First-principles data

Within TASK, the As_Ga centre near the interface of HfO2-capped GaAs(110) (1.1 Å from interface 2 toward the GaAs bulk, bottom (110) GaAs/HfO2 boundary, bonds to 3 As + 1 O) (remark: one site in one model; includes a wider rearrangement of the stack; the defect moves or rebonds away from this site; not converged with the cell's size; the same calculation in HSE06 missed its lab check) is found to have an Et − Ev (0/-2), GaAs of 0.70 eV and an Et − Ev (-2/-4), GaAs of 1.37 eV.
Within r2SCAN, an O vacancy near the interface of Al2O3 on Ga-terminated GaAs(001) (0.1 Å into the amorphous Al2O3 from interface 1, the upper cation-terminated (001) face of GaAs against Al2O3) (remark: one site in one model; a metastable level in HSE06; includes a wider rearrangement of the stack; the same calculation in HSE06 missed its lab check) is found to have an Et − Ev (+1/0), GaAs of 0.85 eV.
Within r2SCAN, interstitial hydrogen close to the interface between pseudomorphic Al0.25Ga0.75As and GaAs(001) (5.7 Å from interface 1 on the GaAs side, q = +1: bonded to 1 As and 1 Ga, q = -1: bonded to 1 Ga) (remark: one site in one model; one charge is only metastable; the same calculation in HSE06 missed its lab check) is found to have an Et − Ev (+1/0), GaAs of 0.96 eV.
a vacant As site close to the coherent, pseudomorphic In0.5Ga0.5P/GaAs(001) interface (depth 4.9 Å in GaAs from interface 1, 4 Ga nearest neighbours) was studied in HISS (remark: one site in one model; a metastable level in HSE06; the same calculation in HSE06 missed its lab check), where its Et − Ev (+3/+2), GaAs equals 0.25 eV, its Et − Ev (+2/+1), GaAs equals 0.05 eV, its Et − Ev (+1/0), GaAs equals 1.00 eV and its Et − Ev (0/-1), GaAs equals 0.96 eV.